DFT results

hydroxylated m-ZrO2(001) (7.5 μ-OH per nm²), band of the O-H stretch of weakly hydrogen-bonded OH bonded to two Zr (2 modes per cell) at the reacting site after the step O-H* + HfCl4 → O-HfCl3* + HCl, slab model with a cell area of 1.1 nm² | rev-vdW-DF2 (remark: not checked against measurements; the product may have lower forms) | infrared intensity per cell for polarization perpendicular to the surface 70 km/mol
an antiparallel bilayer of CdI2-type PbCl2 sliding from AbC AcB to AbC BaC stacking, sites lettered from the bottom, anions in capitals | r2SCAN+rVV10 (remark: not checked against measurements) | line energy of a shear domain wall in the Frenkel-Kontorova model 0.456 eV/nm | energy per unit length of a tensile strain soliton (FK model) 0.750 eV/nm | domain wall (DW) width (tensile type, Frenkel-Kontorova estimate) 3.08 nm
beta-Ga2O3 in C2/m, Sn on Ga's site next to Zn on Ga's site, charge +1, spin 1/2, on the Ga site with 4 O at a mean 1.84 Å and the Ga site with 6 O at a mean 2.00 Å, about Cs symmetry, nucleus: O with 3 Ga at 1.84 to 1.92 Å, 2.78 Å from the atom with the most spin, mean of 2 alike | DD-PBE0 on HSE06 geometries | a_iso(¹⁷O) -2.71 MHz | ¹⁷O anisotropic hfi parameter (A∥ − a)/2 -3.86 MHz | e²qQ/h for ¹⁷O 6.84 MHz | N↑ − N↓ in the atom's Voronoi cell 0.019 electrons
an O vacancy near the interface of Al2SiO5 on GaN(0001), 3.0 Å into the amorphous Al2SiO5 from interface 1, the Ga face, (0001), of GaN against Al2SiO5, at a site bonded to 1 Al + 1 Si | HSE06 (remark: one site in one model; a metastable level; this method missed its lab check; includes rebonding) | ε_vert(+1→0) − E_VBM(GaN) 3.45 eV | lattice relaxation energy following the vertical +1 → 0 transition 1.98 eV | total mass-weighted displacement, +1/0 10.0 amu^½ Å
hydroxylated α-Al2O3(0001), with 15.3 bridging OH per nm², ordered monolayer of the silanetriol C6H7F9O3Si (O-H* + R-Si(OH)3 → O-Si(OH)2R* + H2O, R = 1H,1H,2H,2H-perfluorohexyl), 2.56 molecules per nm², 1 per cell | BEEF-vdW on rev-vdW-DF2 geometries (remark: not checked against measurements; the silanes aren't cross-linked) | grafting energy per molecule from the vapour onto the ungrafted surface (favourable when negative) -0.43 eV
wurtzite aluminum nitride, W-for-Al substitution, charge 0, spin 3/2, about Cs symmetry, nucleus: Al with 4 N at 1.88 to 1.90 Å, 3.2 Å from the atom with the most spin | HSE06 (remark: the ground state is unsure; the isotropic part lacks core polarization) | isotropic hyperfine parameter a for ²⁷Al 6.88 MHz | axial part b of the aluminum-27 hyperfine interaction (A∥ = A_iso + 2b) 0.45 MHz
amorphous HfO2 with 6.7 OH per nm², band of the O-H stretch of hydrogen-bonded OH bonded to Hf (one mode per cell) at the reacting site before the step O-H* + HfCl4 → O-HfCl3* + HCl, 1.2 nm² cell | r2SCAN+rVV10 (remark: such values missed their lab check in r2SCAN+rVV10; one small patch, and a learned potential made the glass) | vibrational frequency in the harmonic approximation 3646 1/cm | ω_harm (D in place of H) 2655 1/cm
clean Co(0001), ordered monolayer of the alkyne C20H38 (R-C≡CH → RCC* + ½ H2, R = octadecyl), coverage 5.44 molecules nm⁻², 2 per surface cell | BEEF-vdW on rev-vdW-DF2 geometries (remark: not checked against measurements; uncertain by about 0.2 μB) | adsorption-induced change in the spin magnetic moment of the ferromagnetic slab -1.2 μB per molecule